At the r²SCAN level, SrSi$_{2}$B$_{2}$O$_{8}$ (Pnma) shows an average linear TEC at T = 100 K of 1.8 ×10⁻⁶ K⁻¹, an average linear TEC at T = 200 K of 3.5 ×10⁻⁶ K⁻¹, an average linear TEC at T = 300 K of 4.6 ×10⁻⁶ K⁻¹, an average linear TEC at T = 400 K of 5.4 ×10⁻⁶ K⁻¹, an average linear TEC at T = 500 K of 6.0 ×10⁻⁶ K⁻¹ and an average linear TEC at T = 700 K of 6.6 ×10⁻⁶ K⁻¹.

At the r²SCAN level, BaCu(SeO3)2 (C2/c) (at 300 K) shows a force from third-order IFCs as % of that from second-order IFCs at classical thermal displacements of 17, a percent of heat-carrying phonon scattering due to four-phonon processes of 24 and a percentage of lattice thermal conductivity from wave-like tunnelling of 18.